formula	system	functional	remark	result
antipolar orthorhombic (Pbca) HfO$_2$ with La on 12.5% of the cation sites and compensating vacancies on 3.12% of the O sites, the dopants filling adjacent cation planes in turn normal to the polar phase's b axis	fully relaxed Hf$_{28}$La$_4$O$_{62}$ supercell	r2SCAN+rVV10	not checked against measurements	energy relative to the polar Pca21 phase -13.1 meV per formula unit
hydroxylated β-Ga$_2$O$_3$(010) with 5.8 terminal and 5.8 bridging OH/nm²	reaction O-H* + Ga(NEt2)3 → O-Ga(NEt2)2* + HNEt2 (first ligand exchange), A = 1.37 nm² per surface cell	HSE06-D3(BJ)//r2SCAN+rVV10	r2SCAN+rVV10 missed its lab check on barriers; other bonds change too; the path ends above the lowest product, and the step's own rise may be far lower	overall barrier (largest rise from any state to a later one, desorption included) 1.79 eV